Calculated properties

According to DFT (r2SCAN), Cd substituting for Zn in Fe2ZnAl in I-4m2 (1 in 9) has a lattice constant a of 3.667 Å, a c-axis length of 7.683 Å, a mean distance between the dopant and its 12 nearest neighbours of 2.691 Å and a change in average atomic volume of 1.606 %.
At the DFT (r2SCAN) level, a (001)-oriented film of Au3In (thickness ≈ 10 Å) (remark: doubtful) shows a DOS near E_F (about ±0.2 eV) of 0.298 states/eV per atom.
According to DFT-PBEsol, the (101) surface of VPd5Cu4 in P4/mmm (slab thickness = 11.8 Å) has a magnetic moment per atom of 0.00 μ_B/atom.
At the DFT-PBEsol level, the (100) surface of CeAu4Zn2 in I4/mmm (slab thickness = 6.9 Å) shows a magnetic moment per atom of 0.13 μ_B/atom.
According to hybrid DFT (HSE06), the (11-20) surface of CoNiCu2 in P3m1 (slab thickness = 3.7 Å) has a calculated band-gap energy of 0.00 eV.
At the hybrid DFT (HSE06) level, Ta7Nb in I4/mmm shows a bulk modulus B_0 of 202 GPa.
At the DFT (r2SCAN) level, Pb replacing Ga (Pb_Ga) (site 1 of 3) in In3Ga3Al2Sb8 in Cm (1 of 9 replaced) (remark: doubtful) shows a ΔE_sub of 0.85 eV.
At the hybrid DFT (HSE06) level, Zr replacing Ta (Zr_Ta) in TiNb2TaC4 in P4/mmm (1 of 4 replaced) shows a DOS near E_F (about ±0.4 eV) of 0.290 states/eV per atom.
At the WC level, S substituting for N in Ti3FeN in Cmcm (1 in 6) (remark: doubtful: it includes the strain energy of another functional's geometry) shows a ΔE_sub of 2.18 eV.
At the hybrid DFT (HSE06) level, the (100) surface of Ba2GaSnAs in P2_1/m (slab thickness = 22.6 Å) shows an electron affinity χ of 2.77 eV.
According to r²SCAN+rVV10, W replacing Si (W_Si) in thortveitite-type In2Si2O7 (1 of 6 replaced) (remark: doubtful: the result may have an error that comes from the set-up or the analysis) has a largest atomic spin magnetic moment of 0.792 μB.
According to DD-RSH-CAM, a neutral O interstitial in In3Ga3P4As2 in Pmm2 (24-atom cell) has a calculated width of the largest electronic gap close to E_F of 1.388 eV and a calculated electronic gap between occupied and empty levels of 1.388 eV.
At the PBEsol+DMFT level, VTeSe4 in P-1 shows a largest persistent d-electron local moment in the paramagnet of 0.222 μB, a maximum short-time (τ = 0) d-shell moment of 1.824 μB and a quasi-particle mass in units of the bare band mass of 1.115.
According to rev-vdW-DF2, GeBiGaTe4 in R3m has a cell volume per atom of 29.6 Å^3/atom.
At the DFT-PBEsol level, a neutral vacant S site (Va_S) in a sheet of Pt2STe3 (calculated in a cell of 36 atoms) shows a vacuum work function of 4.54 eV.
According to r²SCAN+D3(BJ), Pb replacing Sb (Pb_Sb) (3-fold site) in YSb4Te7 in P-3m1 (1 of 12 replaced) has a DOS near E_F (about ±0.4 eV) of 0.342 states/eV per atom.
According to DFT (r2SCAN), the (100) surface of SrAu2ZnSn in I-4m2 (slab thickness = 8.8 Å) has a DOS near E_F (about ±0.2 eV) of 0.405 states/eV per atom.
At the DFT (r2SCAN) level, a neutral Ga-on-In antisite in In2Ga3P5 in C2 (30-atom cell) shows a calculated width of the largest electronic gap close to E_F of 1.673 eV and a calculated electronic gap between occupied and empty levels of 1.673 eV. Experimentally, Ga0.6In0.4P (alloy, F-43m) has a band gap of 1.85 eV (approximate, 30-35 nm film made by In ion implantation into GaP(111) and annealing).
At the DFT-PBEsol level, MoNiAs in P-62m shows a DOS near E_F (about ±0.4 eV) of 0.711 states/eV per atom.
At the HSEsol level, a neutral vacant Zn site (Va_Zn) (next to 2 S and 2 Te) in Zn3S2Te in Imm2 (calculated in a cell of 30 atoms) shows a calculated width of the largest electronic gap close to E_F of 1.600 eV and a calculated electronic gap between occupied and empty levels of 1.600 eV.
At the hybrid DFT (HSE06) level, Pb substituting for Si in Ti5Si2Bi in Fmmm (1 in 8) shows a DOS near E_F (about ±0.4 eV) of 0.654 states/eV per atom.
At the DFT (LDA) level, In replacing Sn (In_Sn) in TiSnS4 in Pnc2 (1 of 4 replaced) shows a DOS near E_F (about ±0.4 eV) of 0.390 states/eV per atom.
At the WC level, the (001) surface of rock-salt GdBi (slab thickness = 15.7 Å) shows a magnetic moment per atom of 3.49 μ_B/atom.
At the r²SCAN+rVV10 level, SrScP in P4/nmm shows a DOS near E_F (about ±0.4 eV) of 0.760 states/eV per atom.